DFT results

Formula  Symmetry  Theory  G-modulus [GPa]  Modulus of elasticity [GPa]
Ba3O9Tb4  R32, #155  r2SCAN  49  129
Bi2La2NiO24Sr4Ta4Zn3  P-1, #2  r2SCAN  60  156
C3Mg2N6Zn  R-3c, #167  r2SCAN  29  81
C9Sc4V7  Cm, #8  r2SCAN  135  328